[r²SCAN+rVV10] CsRbCuAs (Ama2): hole mass (along c) = 1.7 m_e, hole mass (along a) = 2.6 m_e, hole mass (along b) = 4.9 m_e
[r²SCAN+rVV10] SnN2F2 (Cm): mean electron mass = 1.40 m_e